Calculated properties

We ran LDA (VWN) on Nb2TaCo3 (Cm) and found that its density of states within about 0.4 eV of the Fermi level is 1.031 states/eV per atom.

When ordered W0.75Mo0.25Ge0.25Si1.75 (Pm) (biaxially strained by -1% in the (010) plane) is calculated with vdW-DF-cx, the density of states within about 0.4 eV of the Fermi level is 0.127 states/eV per atom.

We ran DFT-LDA on C14 Laves phase NbFe2 (NM calculation) and found that its density of states within about 0.4 eV of the Fermi level is 1.500 states/eV per atom.

When S2 Se6 Ta1 W3 (Pm) is calculated with GFN1-xTB (tight binding), the density of states within about 0.4 eV of the Fermi level is 0.273 states/eV per atom.

We ran LAK on Co2 Ni1 Pd1 Si8 (C2/m) and found that its density of states within about 0.4 eV of the Fermi level is 0.175 states/eV per atom.

We ran vdW-DF on C3 Mo2 N3 Nb4 (P3m1) and found that its density of states within about 0.4 eV of the Fermi level is 0.353 states/eV per atom.

We ran GGA-PBE on Nb1 O8 Ti1 V2 (Cmm2) (uniaxial strain ∥ [001]: -1%) and found that its density of states within about 0.4 eV of the Fermi level is 0.363 states/eV per atom, its spin polarisation near the Fermi level is 89.26 % and its largest spin moment on one atom is 1.366 μB.

When cubic dititanium carbide (biaxially strained by +3% in the (001) plane) is calculated with GGA-PBE, the density of states within about 0.4 eV of the Fermi level is 0.587 states/eV per atom, the energy relative to the unstrained cell is 13.58 meV/atom and the mean in-plane stress, positive in tension is 5.293 GPa.

We ran vdW-DF-cx on Ta2TiCo9 (P-3m1) (+2.4% uniaxial strain along [0001]) and found that its density of states within about 0.4 eV of the Fermi level is 1.256 states/eV per atom.

When C3 Hf2 Zr1 (P2_1/m) is calculated with revTPSS, the density of states within about 0.4 eV of the Fermi level is 0.146 states/eV per atom.

We ran PBE+D3(BJ) on Al1 S4 Ta1 (P-6m2) and found that its density of states within about 0.4 eV of the Fermi level is 0.646 states/eV per atom.

When Ge1 Pb1 Si1 Sn1 (Pmm2) is calculated with SCAN, the density of states within about 0.4 eV of the Fermi level is 0.080 states/eV per atom.

We ran GGA-PBEsol on Cu1 Ni2 Sn1 (P4/mmm) (P4/mmm chemical order, 33% hetero-pairs) and found that its density of states within about 0.4 eV of the Fermi level is 0.573 states/eV per atom.

When ordered MoVS3.5Se0.5 (P3m1) is calculated with PBE+D3(BJ), the density of states within about 0.4 eV of the Fermi level is 0.272 states/eV per atom, the spin polarisation near the Fermi level is -18.29 % and the largest spin moment on one atom is 0.725 μB.

We ran revPBE on ordered CuS0.5Se0.5 (P3m1) and found that its density of states within about 0.4 eV of the Fermi level is 0.351 states/eV per atom.

When CrVO4-type iron(III) phosphate (biaxially strained by -2% in the (001) plane) is calculated with GGA-PBE (remark: doubtful: the average over energy may be far from the value at the Fermi level itself, and can even change the other way), the density of states within about 0.4 eV of the Fermi level is 0.240 states/eV per atom and the spin polarisation near the Fermi level is -19.79 %.

We ran r²SCAN on ordered PtGe0.125Si0.875 (Pm) and found that its density of states within about 0.4 eV of the Fermi level is 0.236 states/eV per atom.

When LiZnC12 (P6/mmm) is calculated with PBE+D4, the density of states within about 0.4 eV of the Fermi level is 0.133 states/eV per atom.

We ran GGA-PBEsol on W4Mo2Ir3Ag3 (Pm) (-1% biaxial strain in the (001) plane) and found that its density of states within about 0.4 eV of the Fermi level is 0.627 states/eV per atom, its energy relative to the unstrained cell is 5.251 meV/atom and its mean in-plane stress, positive in tension is -5.393 GPa.

When Nb1 S8 V1 W2 (Pmm2) (biaxially strained by +1.6% in the (010) plane) is calculated with r²SCAN+D3(BJ)-ATM, the density of states within about 0.4 eV of the Fermi level is 0.171 states/eV per atom, the spin polarisation near the Fermi level is -38.00 % and the largest spin moment on one atom is 1.076 μB.

We ran PW91 on Ag6 Cd1 Li5 Sn4 (Fmm2) (uniaxial strain ∥ [001]: -3%) and found that its density of states within about 0.4 eV of the Fermi level is 0.271 states/eV per atom.

We ran GGA-PBE on ordered W0.75Mo0.25STe (Pm) and found that its density of states within about 0.4 eV of the Fermi level is 0.282 states/eV per atom.

When Mo1 S1 Te1 (P3m1) is calculated with DFT-LDA, the density of states within about 0.4 eV of the Fermi level is 0.121 states/eV per atom.

We ran DFT-LDA on hexagonal iron monotelluride (P6_3/mmc) (initial structure: P63/mmc) and found that its density of states within about 0.4 eV of the Fermi level is 0.992 states/eV per atom, its spin polarisation near the Fermi level is -20.25 % and its largest spin moment on one atom is 1.298 μB. In experiments on FeTe (P4/nmm), the ordered moment is 2 μB (for Fe, approximate value, slight excess Fe, neutron diffraction).

We ran RPBE on Co1 Ni1 Si4 (P4/nmm) and found that its density of states within about 0.4 eV of the Fermi level is 0.223 states/eV per atom.

We ran GGA-PBE on Ru6 Ta5 Ti1 (P2/m) (under 12 GPa pressure) and found that its density of states within about 0.4 eV of the Fermi level is 0.599 states/eV per atom.

We ran rev-vdW-DF2 on Zr2SSe2Te (P3m1) (+2% uniaxial strain along [1-100]) and found that its density of states within about 0.4 eV of the Fermi level is 0.455 states/eV per atom.

We ran GGA-PBE on vanadium(IV) oxide (P2_1/c) and found that its density of states within about 0.4 eV of the Fermi level is 0.418 states/eV per atom, its spin polarisation near the Fermi level is 95.58 % and its largest spin moment on one atom is 1.053 μB.

When ordered Hf0.5Ti0.5VO4 (Cmm2) ((010) biaxial strain, ε_∥ = +2%, ε_⊥ = 0) is calculated with r²SCAN (remark: doubtful), the density of states within about 0.4 eV of the Fermi level is 0.332 states/eV per atom.

When Ge1 Si1 W1 (Pm) (biaxially strained by +2% in the (001) plane) is calculated with GGA-PBEsol, the density of states within about 0.4 eV of the Fermi level is 0.230 states/eV per atom.

We ran GGA-PBEsol on Co1 Ir7 Sc4 (C2/m) (uniaxial ε_[001] = +2.4%, ε_⊥ = 0) and found that its density of states within about 0.4 eV of the Fermi level is 0.875 states/eV per atom, its energy relative to the unstrained cell is 10.73 meV/atom and its uniaxial stress, positive in tension is 8.725 GPa.

When Hf1 O4 V1 (P-42_1m) (magnetic ordering: ferromagnetic) is calculated with GGA-PBEsol, the density of states within about 0.4 eV of the Fermi level is 0.354 states/eV per atom, the spin polarisation near the Fermi level is 95.19 % and the largest spin moment on one atom is 1.001 μB.